Computed values

With PET-OMat-S (machine-learned potential), we obtain for Ta2V2CrRh [Pm] a mixing enthalpy with respect to Cmmm V4CrRh and Cmmm Ta4CrRh of 25.53 meV atom⁻¹.